{"formula": "ZrNbO₄", "sg": "R3̄m, No. 166", "case": "uniaxial strain ∥ [0001]: +2%", "xc": "r2SCAN meta-GGA", "strain averaged over the two transverse directions [%]": -0.799}
{"formula": "CaCoRuGe₂", "sg": "I4̄m2, No. 119", "case": "uniaxial strain ∥ [001]: +1.6%", "xc": "r2SCAN meta-GGA", "strain averaged over the two transverse directions [%]": -0.421}